DFT results

Within DFT-r2SCAN, Be5TiN4 [Pnnm] is found to have a mean atomic volume of 7 Å³/atom.
A (101) slab of calcium titanium oxide Ca2TiO4 [Pbam] was studied in DFT-r2SCAN, where its specific surface energy equals 0.9 J/m^2.
Within DFT-r2SCAN, Wadsley–Roth Nb12WO33 is found to have a G-modulus of 68 GPa and a Young's modulus E of 181 GPa.
Ca(SCN)2 [C2/c] was studied in r²SCAN+rVV10, where its formation energy from the elements equals -0.5 eV per atom.
Within r²SCAN, an upper bound, ordered Sr0.25Ca0.75ZrO3 [R3] is found to have an E_nonpolar − E_polar of 13.8 meV per atom and a barrier height ΔE for switching the polarization from +P to −P of 13.8 meV per atom.
A neutral O vacancy in Zn2As2O7 [C2/c] (O-rich) was studied in DFT-r2SCAN, where its formation energy equals 2.0 eV.
the potassium copper chloride K2CuCl3 [Pnma] was studied in r²SCAN+rVV10, where its formation energy from the elements equals -1.7 eV per atom.
the hafnium tantalum tin carbide Hf6Ta3Sn4C6 [R-3m] was studied in DFT-r2SCAN, where its formation energy from the elements equals -0.7 eV per atom.